First-principles data

Task: estimate the ωB97M-V/C-PCM//B3LYP-D4 with no outer waters result for the reaction [RuF(OH)3(H2O)2] + HF ⇌ [RuF2(OH)2(H2O)2] + H2O in aqueous solution (remark: not checked against measurements, and ωB97M-V/SMD's mean absolute error on binding constants is 8.1 log units).
Answer: base-10 logarithm of the equilibrium constant at 25 °C 3.6

Task: estimate the ωB97M-V/SMD//B3LYP-D4 with no outer waters result for the reaction [Ge(OH)4] + C3H6O3 ⇌ [Ge(C3H4O3)(OH)2(H2O)] + H2O in aqueous solution (ligand, in any protonation state: L-lactate) (remark: not checked against measurements, and ωB97M-V/SMD's mean absolute error on binding constants is 8.1 log units).
Answer: base-10 logarithm of the equilibrium constant at 25 °C -0.4 and ΔG° of reaction at 25 °C 2.5 kJ/mol

Q: What does r2SCAN-D4/SMD//B3LYP-D4 with no outer waters and a literature proton hydration energy give for the aqueous equilibrium [PtCl2(OH)4]²⁻ + Cl⁻ + H⁺ ⇌ [PtCl3(OH)3]²⁻ + H2O (remark: not checked against measurements, and ωB97M-V/SMD's mean absolute error on binding constants is 8.1 log units)?
A: The base-10 logarithm of the equilibrium constant at 25 °C is 14.4.

Task: estimate the PBE0-D3(BJ)/SMD//B3LYP-D4 with 12 explicit outer waters result for the aqueous equilibrium [Hf(SO4)(OH)2(H2O)3] + HSO4⁻ + H⁺ ⇌ [Hf(SO4)2(H2O)4] + H2O (ligand, in any protonation state: sulfate) (remark: not checked against measurements, and ωB97M-V/SMD's mean absolute error on binding constants is 1.8 log units).
Answer: base-10 logarithm of the equilibrium constant at 25 °C 8.7

Q: What does DLPNO-CCSD(T)/CBS//B3LYP-D4 plus ωB97M-V/SMD solvation with no outer waters and a literature proton hydration energy give for the reaction [Hf(OH)4(H2O)2] + C2F3O2⁻ + H⁺ ⇌ [Hf(C2F3O2)(OH)3(H2O)2] + H2O in aqueous solution (ligand, in any protonation state: trifluoroacetate) (remark: not checked against measurements, and ωB97M-V/SMD's mean absolute error on binding constants is 8.1 log units)?
A: The base-10 logarithm of the equilibrium constant at 25 °C is 8.2.

Q: What does ωB97M-V/C-PCM//B3LYP-D4 with no outer waters give for the ligand exchange [Ti(OH)4(H2O)2] + C10H16N2O8 → [Ti(C10H12N2O8)(H2O)] + 5 H2O in water (ligand, in any protonation state: ethylenediaminetetraacetate) (remark: not checked against measurements, and ωB97M-V/SMD's mean absolute error on binding constants is 8.1 log units)?
A: The base-10 logarithm of the equilibrium constant at 25 °C is 31.2.

Task: estimate the ωB97M-V/SMD//B3LYP-D4 with 12 explicit outer waters result for the reaction [MoO2(OH)2(H2O)] + C7H6O3 ⇌ [MoO2(C7H5O3)(OH)(H2O)] + H2O in aqueous solution (ligand, in any protonation state: salicylate) (remark: not checked against measurements, and ωB97M-V/SMD's mean absolute error on binding constants is 1.8 log units).
Answer: base-10 logarithm of the equilibrium constant at 25 °C 6.2 and ΔG° of reaction at 25 °C -35.3 kJ/mol

Task: estimate the PBE0-D3(BJ)/SMD//B3LYP-D4 with no outer waters result for the formation of [TaF6]⁻ and H2O from [TaF5(OH)]⁻ and HF in aqueous media (remark: not checked against measurements, and ωB97M-V/SMD's mean absolute error on binding constants is 8.1 log units).
Answer: base-10 logarithm of the equilibrium constant at 25 °C 7.3

Q: What does ωB97M-V/SMD//B3LYP-D4 with 12 explicit outer waters plus a DLPNO-CCSD(T) correction found without them give for the aqueous equilibrium [WO3(OH)]⁻ + C4H6O6 ⇌ [WO2(C4H4O6)(OH)]⁻ + H2O (ligand, in any protonation state: L-tartrate) (remark: not checked against measurements, and ωB97M-V/SMD's mean absolute error on binding constants is 1.8 log units)?
A: The base-10 logarithm of the equilibrium constant at 25 °C is 7.1.

Q: What does r2SCAN-D4/SMD//B3LYP-D4 with no outer waters give for the ligand exchange [Ti(OH)4(H2O)2] + C3H4O4 → [TiO(C3H2O4)(H2O)3] + 2 H2O in water (ligand, in any protonation state: malonate) (remark: not checked against measurements, and ωB97M-V/SMD's mean absolute error on binding constants is 8.1 log units)?
A: The base-10 logarithm of the equilibrium constant at 25 °C is 7.0.

Q: What does ωB97M-V/SMD//B3LYP-D4 with 12 explicit outer waters plus a DLPNO-CCSD(T) correction found without them give for the aqueous equilibrium [MoO3(OH)]⁻ + C3H6O3 ⇌ [MoO2(C3H4O3)(OH)(H2O)]⁻ (ligand, in any protonation state: L-lactate) (remark: not checked against measurements, and ωB97M-V/SMD's mean absolute error on binding constants is 1.8 log units)?
A: The base-10 logarithm of the equilibrium constant at 25 °C is 2.7.

Q: What does PBE0-D3(BJ)/SMD//B3LYP-D4 with 12 explicit outer waters give for the uptake of dissolved HF by the aqueous [VOF(OH)(H2O)3]⁺ cation to form [VOF2(H2O)3]⁺ with loss of one H2O (remark: not checked against measurements, and ωB97M-V/SMD's mean absolute error on binding constants is 1.8 log units)?
A: The base-10 logarithm of the equilibrium constant at 25 °C is 2.0.

Task: estimate the LC-ωPBE-D3(BJ)/SMD//B3LYP-D4 with no outer waters result for the aqueous equilibrium [MoO3(OH)]⁻ + C2H6O2 ⇌ [MoO3(C2H5O2)]⁻ + H2O (ligand, in any protonation state: ethylene glycol) (remark: not checked against measurements, and ωB97M-V/SMD's mean absolute error on binding constants is 8.1 log units).
Answer: base-10 logarithm of the equilibrium constant at 25 °C -1.6

Q: What does ωB97M-V/SMD//B3LYP-D4 with 12 explicit outer waters give for the aqueous equilibrium [SiF2(OH)2(H2O)] + HF ⇌ [SiF3(OH)(H2O)2] (remark: not checked against measurements, and ωB97M-V/SMD's mean absolute error on binding constants is 1.8 log units)?
A: The base-10 logarithm of the equilibrium constant at 25 °C is 4.1 and the ΔG° of reaction at 25 °C is -23.3 kJ/mol.

Q: What does ωB97M-V/SMD//B3LYP-D4 with no outer waters give for the aqueous equilibrium [TiO(H2O)5]²⁺ + C6H6O2 ⇌ [Ti(C6H5O2)(OH)(H2O)4]²⁺ + H2O (ligand, in any protonation state: catecholate) (remark: not checked against measurements, and ωB97M-V/SMD's mean absolute error on binding constants is 8.1 log units)?
A: The base-10 logarithm of the equilibrium constant at 25 °C is -3.2 and the ΔG° of reaction at 25 °C is 18.3 kJ/mol.

Task: estimate the r2SCAN-D4/SMD//B3LYP-D4 with 12 explicit outer waters result for the reaction [Zr(OH)4(H2O)2] + C2F3O2⁻ + H⁺ ⇌ [Zr(C2F3O2)(OH)3(H2O)2] + H2O in aqueous solution (ligand, in any protonation state: trifluoroacetate) (remark: not checked against measurements, and ωB97M-V/SMD's mean absolute error on binding constants is 1.8 log units).
Answer: base-10 logarithm of the equilibrium constant at 25 °C 5.3

Task: estimate the ωB97M-V/SMD//B3LYP-D4 with 12 explicit outer waters plus a DLPNO-CCSD(T) correction found without them result for the binding of C4H6O6 to [WO4]²⁻ in water to give [WO2(C4H3O6)(OH)(H2O)]²⁻ (ligand, in any protonation state: L-tartrate) (remark: not checked against measurements, and ωB97M-V/SMD's mean absolute error on binding constants is 1.8 log units).
Answer: base-10 logarithm of the equilibrium constant at 25 °C 7.8

Task: estimate the r2SCAN-D4/SMD//B3LYP-D4 with no outer waters and a literature proton hydration energy result for the H⁺-consuming reaction of aqueous [MoO3(OH)]⁻ with Cl⁻ yielding [MoO3Cl]⁻ + H2O (remark: not checked against measurements, and ωB97M-V/SMD's mean absolute error on binding constants is 8.1 log units).
Answer: base-10 logarithm of the equilibrium constant at 25 °C 7.1

Task: estimate the r2SCAN-D4/SMD//B3LYP-D4 with no outer waters and a literature proton hydration energy result for the aqueous equilibrium [TaO(OH)3(H2O)2] + NO3⁻ + H⁺ ⇌ [Ta(NO3)(OH)4(H2O)] + H2O (ligand, in any protonation state: nitrate) (remark: not checked against measurements, and ωB97M-V/SMD's mean absolute error on binding constants is 8.1 log units).
Answer: base-10 logarithm of the equilibrium constant at 25 °C 4.4

Q: What does PBE0-D3(BJ)/SMD//B3LYP-D4 with 12 explicit outer waters give for the aqueous equilibrium [Sn(OH)4(H2O)2] + H4SiO4 ⇌ [Sn(H3SiO4)(OH)3(H2O)2] + H2O (ligand, in any protonation state: silicate) (remark: not checked against measurements, and ωB97M-V/SMD's mean absolute error on binding constants is 1.8 log units)?
A: The base-10 logarithm of the equilibrium constant at 25 °C is -0.1.

Q: What does DLPNO-CCSD(T)/CBS//B3LYP-D4 plus ωB97M-V/SMD solvation with no outer waters and a literature proton hydration energy give for the reaction [Zr(OH)4(H2O)2] + NO3⁻ + H⁺ ⇌ [Zr(NO3)(OH)3(H2O)2] + H2O in aqueous solution (ligand, in any protonation state: nitrate) (remark: not checked against measurements, and ωB97M-V/SMD's mean absolute error on binding constants is 8.1 log units)?
A: The base-10 logarithm of the equilibrium constant at 25 °C is 6.0.

Q: What does ωB97M-V/C-PCM//B3LYP-D4 with no outer waters give for the formation of [Ge(HO2)2(OH)3]⁻ and H2O from [Ge(HO2)(OH)4]⁻ and H2O2 in aqueous media (ligand, in any protonation state: peroxide) (remark: not checked against measurements, and ωB97M-V/SMD's mean absolute error on binding constants is 8.1 log units)?
A: The base-10 logarithm of the equilibrium constant at 25 °C is 0.4.

Task: estimate the r2SCAN-D4/SMD//B3LYP-D4 with 12 explicit outer waters result for the reaction [As(OH)3] + H3PO4 ⇌ [As(H2PO4)(OH)2] + H2O in aqueous solution (ligand, in any protonation state: phosphate) (remark: not checked against measurements, and ωB97M-V/SMD's mean absolute error on binding constants is 1.8 log units; a structure keeps a stray imaginary mode).
Answer: base-10 logarithm of the equilibrium constant at 25 °C -5.3

Task: estimate the ωB97M-V/SMD//B3LYP-D4 with 12 explicit outer waters plus a DLPNO-CCSD(T) correction found without them result for the formation of [CrO2F3]⁻ and H2O from [CrO2F2(OH)]⁻ and HF in aqueous media (remark: not checked against measurements, and ωB97M-V/SMD's mean absolute error on binding constants is 1.8 log units; a large T1 diagnostic).
Answer: base-10 logarithm of the equilibrium constant at 25 °C 0.2

Q: What does r2SCAN-D4/SMD//B3LYP-D4 with 12 explicit outer waters give for the formation of [VO2(H3SiO4)(OH)]⁻ and H2O from [VO2(OH)2]⁻ and H4SiO4 in aqueous media (ligand, in any protonation state: silicate) (remark: not checked against measurements, and ωB97M-V/SMD's mean absolute error on binding constants is 1.8 log units)?
A: The base-10 logarithm of the equilibrium constant at 25 °C is 1.5.

Q: What does ωB97M-V/SMD//B3LYP-D4 with no outer waters and a literature proton hydration energy give for the aqueous equilibrium [Ti(OH)4(H2O)2] + H3P2O7⁻ + H⁺ ⇌ [TiO(H2P2O7)(H2O)3] + 2 H2O (ligand, in any protonation state: pyrophosphate) (remark: not checked against measurements, and ωB97M-V/SMD's mean absolute error on binding constants is 8.1 log units)?
A: The base-10 logarithm of the equilibrium constant at 25 °C is 15.6 and the ΔG° of reaction at 25 °C is -88.8 kJ/mol.

Task: estimate the ωB97M-V/SMD//B3LYP-D4 with 12 explicit outer waters result for the ligand exchange [Ti(C2H4NO2)(OH)3(H2O)] + C2H5NO2 → [Ti(C2H4NO2)2(OH)2] + 2 H2O in water (ligand, in any protonation state: glycinate) (remark: not checked against measurements, and ωB97M-V/SMD's mean absolute error on binding constants is 1.8 log units).
Answer: base-10 logarithm of the equilibrium constant at 25 °C -2.2 and ΔG° of reaction at 25 °C 12.5 kJ/mol

Q: What does r2SCAN-D4/SMD//B3LYP-D4 with 12 explicit outer waters give for the exchange equilibrium [PtCl(OH)5]^2- + Cl^- + H^+ <=> [PtCl2(OH)4]^2- + H2O in aqueous medium (remark: not checked against measurements, and ωB97M-V/SMD's mean absolute error on binding constants is 1.8 log units)?
A: The base-10 logarithm of the equilibrium constant at 25 °C is 3.6.

Q: What does PBE0-D3(BJ)/SMD//B3LYP-D4 with no outer waters give for the ligand exchange [Zr(OH)4(H2O)2] + C5H8O2 → [Zr(C5H7O2)(OH)3(H2O)] + 2 H2O in water (ligand, in any protonation state: acetylacetonate) (remark: not checked against measurements, and ωB97M-V/SMD's mean absolute error on binding constants is 8.1 log units)?
A: The base-10 logarithm of the equilibrium constant at 25 °C is 9.7.

Task: estimate the ωB97M-V/SMD//B3LYP-D4 with no outer waters result for the aqueous ligand exchange reaction [SiF5(OH)]²⁻ + HF → [SiF6]²⁻ + H2O (remark: not checked against measurements, and ωB97M-V/SMD's mean absolute error on binding constants is 8.1 log units).
Answer: base-10 logarithm of the equilibrium constant at 25 °C 11.2 and ΔG° of reaction at 25 °C -63.7 kJ/mol

Task: estimate the LC-ωPBE-D3(BJ)/SMD//B3LYP-D4 with no outer waters result for the formation of [Te(C3H2O4)(OH)5]⁻ and H2O from [TeO(OH)5]⁻ and C3H4O4 in aqueous media (ligand, in any protonation state: malonate) (remark: not checked against measurements, and ωB97M-V/SMD's mean absolute error on binding constants is 8.1 log units).
Answer: base-10 logarithm of the equilibrium constant at 25 °C 2.2

Q: What does r2SCAN-D4/SMD//B3LYP-D4 with 12 explicit outer waters give for the reaction [Hf(OH)4(H2O)2] + C2H4O2 ⇌ [Hf(C2H3O2)(OH)3(H2O)3] in aqueous solution (ligand, in any protonation state: acetate) (remark: not checked against measurements, and ωB97M-V/SMD's mean absolute error on binding constants is 1.8 log units)?
A: The base-10 logarithm of the equilibrium constant at 25 °C is 4.6.